Simulation summary

V2Pd5Rh (space group I4/mmm) by r2SCAN meta-GGA (remark: doubtful) => E_f -0.26 eV/atom
barium copper antimonide BaCuSb (space group No. 187) by r2SCAN meta-GGA => E_f -0.83 eV/atom
BaCaLaNbO6 (space group No. 8) by r2SCAN meta-GGA => mean atomic volume 15.2 A^3/atom
scandium lanthanum silicide Sc2LaSi6 (space group No. 191) by AM05+SOC (remark: doubtful: it includes the strain energy of another functional's geometry) => E_f -0.52 eV/atom
2H-silver, +0.75% [11-20]/[0001] shear strain by EAM (force field) => lowest ω_opt(Γ) (< 0 if imaginary) 78.17 cm⁻¹
A15 V3Pt, +0.75% [110] uniaxial strain by WC => N(E) within ~0.2 eV of EF 1.459 states/eV per atom
AcZn2PAs3N (space group No. 8) by r2SCAN meta-GGA => theoretical density 6.169 g/cm3, average nearest-neighbor distance ⟨dNN⟩ 2.124 Å, a-axis length 8.739 Å, cell length b 8.887 Å, unit cell dimension c 5.853 Å, interaxial angle β in the conventional cell 132.0 °
indium aluminum arsenide In2Al3As5 (space group No. 119), under 4 GPa pressure by HSE06 hybrid DFT => lowest ω_opt(Γ) (< 0 if imaginary) 48.92 cm⁻¹
BaTa2O6 (barium metatantalate) (space group No. 123) by TM => E_f -3.03 eV/atom
intermetallic BaZn2Sn (space group No. 166) by DFT (PBEsol) => E_f -0.26 eV/atom
intermetallic SrRhZnAl2 (space group No. 107) by HSE06 hybrid DFT (remark: without LO-TO splitting) => highest Γ-point phonon frequency 305 cm⁻¹
gallium scandium aluminum nitride GaScAl2N4 (space group No. 8) by HSE06 hybrid DFT => E_f -1.15 eV/atom
InAl4N2As3 (space group No. 160), keeping the InGa4N2As3 lattice by r2SCAN meta-GGA => average nearest-neighbor distance ⟨dNN⟩ 2.219 Å, first-shell ⟨d⟩ at the Al site 2.311 Å
intermetallic PdGa (space group No. 62) by HSE06 hybrid DFT (remark: without LO-TO splitting) => highest Γ-point phonon frequency 212 cm⁻¹
Ca3PF3 (space group P21/m) by r2SCAN meta-GGA => E_f -3.06 eV/atom
B2 CoFe (space group Pm-3m), +2.4% biaxial strain in the (110) plane, other dimensions held by r2SCAN meta-GGA => average nearest-neighbor distance ⟨dNN⟩ 2.477 Å, shortest bond length from Co to its first coordination sphere 2.477 Å, longest Co–X distance (X = first-shell neighbor) 2.517 Å
tetragonal silicon disulfide by r2SCAN meta-GGA => isotropic average of the lattice thermal conductivity tensor at room temperature 14.70 W/(m·K), lattice thermal conductivity κ⊥ (normal to c) at room temperature 13.16 W/(m·K), c-axis κ_lat at room temperature 17.78 W/(m·K), average lattice thermal conductivity of the isotopically pure crystal at room temperature 14.97 W/(m·K)
intermetallic WIr4Al3 (space group No. 123) by r2SCAN meta-GGA => N(E) within ~0.2 eV of EF 0.229 states/eV per atom
strontium palladium oxide Sr2Pd3O5 (space group No. 65) by DFT (PBEsol) => mean atomic volume 14.0 A^3/atom
Ga4PAsSb2 (space group No. 160), under 4.5 GPa pressure by HSE06 hybrid DFT => mean atomic volume 23.7 A^3/atom
cobalt bismuth sulfide CoBiS (space group No. 31), +1.5% isotropic strain within the (010) plane by DFT (PBEsol) => N(E) within ~0.2 eV of EF 0.457 states/eV per atom, elastic strain energy 4.525 meV per atom, mean in-plane stress (negative in compression) 2.723 GPa
intermetallic Sr2CaAl (space group No. 99) by r2SCAN meta-GGA => ab-plane electron-phonon resistivity at room temperature 38.41 uOhm cm, phonon-induced electrical resistivity in the c direction at room temperature 26.46 uOhm cm, electron-phonon coupling strength λ 0.334, electronic MFP λe (T = 300 K) 6.360 nm
intermetallic AgSn5 (space group No. 65) by DFT (PBEsol) => Debye temperature from elastic wave velocities 108.0 K
Ag2HgSnS2Se2 (space group Fmm2), +2.4% biaxial strain in the (001) plane by DFT (PBEsol) => elastic strain energy 3.777 meV per atom, mean in-plane stress (negative in compression) 0.977 GPa
TaPt2 (space group I4/mmm) by optB86b-vdW => lowest ω_opt(Γ) (< 0 if imaginary) 109.7 cm⁻¹
HfZr3Pd2 (space group P4mm) by r2SCAN meta-GGA => E_f -0.51 eV/atom
intermetallic HfTiCu (space group No. 107) by HSE06 hybrid DFT => N(E) within ~0.2 eV of EF 0.392 states/eV per atom, average vF 4.043 10⁵ m/s
hafnium zirconium sulfide Hf3ZrS8 (space group No. 10) by B3LYP => calculated Eg^dir 1.676 eV
BaMgAu2In2 (space group P-3m1) by HSE06 hybrid DFT => bulk elastic modulus 53 GPa
Ba2SrH3O3Br3 (space group R3), +1% uniaxial strain along [11-20] by r2SCAN meta-GGA (remark: without LO-TO splitting) => highest Γ-point phonon frequency 3735 cm⁻¹
lanthanum titanium oxide La2TiO5 (space group No. 63) by PET-OMat-S (machine-learned potential) => lowest ω_opt(Γ) (< 0 if imaginary) -258.4 cm⁻¹
Cd6S5Se (space group No. 157) by r²SCAN+D3(BJ) => mean atomic volume 25.5 A^3/atom